Simulation summary

tetragonal MgIn(100) slab in P4/mmm, top layer half a plane of In, then Mg / r²SCAN / surface formation energy: 0.63 J/m^2
betaII-Li2FeSiO4(110) slab, top layer Fe, then O / r²SCAN+U / surface formation energy: 0.75 J/m^2
Na2MgPb in P63/mmc, (0001) surface, ending in Na over MgPb / r²SCAN / surface formation energy: 0.24 J/m^2
Zr8Pd3Zn in P4/mmm, (001) surface, ending in half a plane of Pd over Zr, Zr, Pd, Zr, Zr and Zn / r²SCAN / surface formation energy: 1.67 J/m^2